Compound; Symmetry; Functional; Result
Cu2Zn; Cmcm; r²SCAN; "PDOS(E_F) of copper 3d orbitals per eV per atom of Cu 0.075; PDOS(E_F) of zinc 3d orbitals per eV per atom of Zn 0.007"
rhombohedral PrCuO2; R-3m, #166; r²SCAN; E_f -2.40 eV/atom